When CH₃NCH₂* on Al/Ir-terminated IrAl(110) is calculated with rev-vdW-DF2 (remark: this method missed its lab check), the ΔE_ads (negative for stable adsorption) is -1.66 eV and the ΔE_f (vs. CH₄(g), NH₃(g), H₂(g)) is 1.44 eV.
When Ru(PhEt)(chd) adsorbed on Ru(0001) precovered with 5.0 O per nm² (1.59 nm² cell, PhEt: ethylbenzene, chd: 1,3-cyclohexadiene) is calculated with optB88-vdW//rev-vdW-DF2 (remark: the same calculation in rev-vdW-DF2 missed its lab check on clean surfaces), the ΔE_ads (negative for stable adsorption) is -1.76 eV and the change in E_ads with respect to the pristine surface (positive = less strongly bound) is 0.09 eV.
We ran r2SCAN+rVV10//rev-vdW-DF2 on N2 adsorbed on Ni/Si-terminated NiSi(111) (remark: the same calculation in rev-vdW-DF2 missed its lab check) and found that its ΔE_ads (negative for stable adsorption) is -0.42 eV and its energy of formation from NH₃(g) and H₂(g) is 1.57 eV.
We ran rev-vdW-DF2 on AlH2(iPr-amd) adsorbed on Cu(111) (iPr-amd: N,N'-diisopropylacetamidinate) (remark: this method missed its lab check; some starts fell apart, so it may be short-lived) and found that its ΔE_ads (negative for stable adsorption) is -1.77 eV and its ΔE_f [Al(s), CH₄(g), NH₃(g), H₂(g) reference] is 4.45 eV.
We ran optB88-vdW//rev-vdW-DF2 on H₂* on Al/Rh-terminated RhAl(110) (remark: the same calculation in rev-vdW-DF2 missed its lab check) and found that its ΔE_ads (negative for stable adsorption) is -0.41 eV.
When 1,2,4-triazole adsorbed on bare α-MoO3(010) (molecular adsorption, coverage 0.77 nm⁻²) is calculated with HSE06-D3//r2SCAN+rVV10, the binding energy to the surface (negative if bound) is -0.36 eV.
We ran r2SCAN+rVV10 on RuCpEt(CO)2 adsorbed on bare RuO2(110) (coverage 0.85 per nm², intact) (remark: this method missed its lab check; the slab's magnetism is unchecked; the slab's magnetism is probably much exaggerated) and found that its binding energy to the surface (negative if bound) is -1.95 eV.
When Cl2 adsorbed on fluorinated α-Al2O3(0001), with 15.3 bridging F per nm² (coverage 0.73 per nm², intact) is calculated with rev-vdW-DF2//r2SCAN+rVV10 (remark: not checked against measurements), the binding energy to the surface (negative if bound) is -0.16 eV.
We ran r2SCAN+rVV10 on SiMe3(OH) adsorbed on Si(100)-(2×1), with one OH and one H on each dimer, and every OH on the same side of the row (coverage 0.85 per nm², intact) (remark: not checked against measurements) and found that its binding energy to the surface (negative if bound) is -0.83 eV.
We ran RPBE//rev-vdW-DF2 on NH3 adsorbed on Co(0001) (remark: the same calculation in rev-vdW-DF2 missed its lab check) and found that its ΔE_ads (negative for stable adsorption) is -0.41 eV.
When Zr(NEtMe)4 adsorbed on 4H-SiC(0001), with one OH on each top Si atom (coverage 0.56 per nm², intact) is calculated with r2SCAN+rVV10 (remark: not checked against measurements; an idealized termination), the binding energy to the surface (negative if bound) is -0.83 eV.
When SiH3OC(CH3)(CHC(CH3)(O)) adsorbed on Sc/Si-terminated ScSi(010) (axes c < a < b) is calculated with optB88-vdW//rev-vdW-DF2 (remark: the same calculation in rev-vdW-DF2 missed its lab check; the program warned about an electronic state; a lower, chelated state may have been missed), the ΔE_ads (negative for stable adsorption) is -3.61 eV and the ΔE_form (ref. CH₄(g), H₂O(g), SiH₄(g), H₂(g)) is 1.39 eV.